First-principles data

Task: estimate the r2SCAN meta-GGA result for FeNaS2 (space group C2/m, #12) (remark: not the ground state; doubtful).
Answer: average distance from Na to its 6 nearest neighbors 2.975 Å